{"formula": "Hg5Se2Te3", "sg": "Immm", "xc": "r2SCAN", "calculated density [g/cm^3]": 9.652, "avg. NN distance rNN [angstrom]": 2.914, "a [angstrom]": 4.176, "length of lattice vector b [angstrom]": 6.014, "unit-cell parameter c [angstrom]": 21.15, "mean distance between the mercury site and the 6 closest atoms [angstrom]": 2.985}